First-principles data

Calculations on the reaction MoCp2(NH)* + H* → MoCp(NH)* + CpH* on Mo/N-terminated β-Mo2N(001) with harmonic transition-state theory on optB88-vdW//rev-vdW-DF2 (remark: the same calculation in rev-vdW-DF2 missed its lab check on barriers; a lower path, on which other bonds change too, may exist) yield a log10 of the backward rate constant in s⁻¹ (300 °C, per site at unit coverages) of -6.5.

With harmonic transition-state theory on optB88-vdW//rev-vdW-DF2, we obtain for the reaction Cu(dmap)* + H* → Cu* + Hdmap* on Al-terminated θ-CuAl2(001) (Hdmap: 1-dimethylamino-2-propanol, dmap: 1-dimethylamino-2-propoxide) (remark: the same calculation in rev-vdW-DF2 missed its lab check on barriers; the surface itself rearranges; the saddle is only one stage's, and another may be higher; DFT didn't follow the whole path) a log10 of the backward rate constant in s⁻¹ (300 °C, per site at unit coverages) of 9.2.